Computed values

| Formula | Symmetry | Case | Theory | μ(Na) at the transition state [Bohr magnetons] | Relaxation volume ΔV_rel at the transition state [Å³] | Closest Na-N contact in the saddle-point configuration [angstrom] |
|---|---|---|---|---|---|---|
| Ti2N | #136 | vacancy-assisted Na migration, on Ti's site, paired with a vacancy of Ti | r2SCAN meta-GGA | 0.01 | 2.3 | 2.16 |